| Compound | Space group | System | Theory | Remark | ⁹¹Zr anisotropic hyperfine coupling constant b (A∥ = a + 2b) [MHz] |
|---|---|---|---|---|---|
| ZrHfO4 | Pc | Pt atom occupying a Hf lattice site (PtHf), polar orthorhombic phase, Hf and Zr in alternate (001) planes, charge -1, spin 1/2, about C1 symmetry, nucleus: Zr with 7 O at 2.03 to 2.28 Å, 3.22 Å from the atom with the most spin | PBEsol on HSE06 geometries | hardly checked against measurements for such a metal; the isotropic part lacks core polarization | 0.22 |
| monoclinic ZrO2 | P21/c | F on O's site next to Sc on Zr's site, charge +1, spin 1/2, on the O site with 3 Zr at a mean 2.09 Å, about C1 symmetry, nucleus: Zr with 7 O at 2.05 to 2.24 Å, 2.19 Å from the atom with the most spin | r2SCAN on HSE06 geometries | the isotropic part lacks core polarization; in a test radical the isotropic part was over 25% off the all-electron value | 0.49 |
| monoclinic HfO2 | - | Zr–In defect pair (ZrHf–InHf), charge +1, spin 1, about C1 symmetry, nucleus: Zr with 7 O at 2.04 to 2.22 Å, part of the defect, 2.15 Å from the atom with the most spin | HSE06 | the isotropic part lacks core polarization | -0.29 |
| alpha-Al2O3 | - | Zr–Y defect pair (ZrAl–YAl), charge -1, spin 1, about C1 symmetry, nucleus: Zr with 6 O at 2.09 to 2.22 Å, part of the defect and with the most spin | DD-PBE0 on HSE06 geometries | hardly checked against measurements for such a metal; the orbital term is left out, and may be large; the isotropic part lacks core polarization | -11.4 |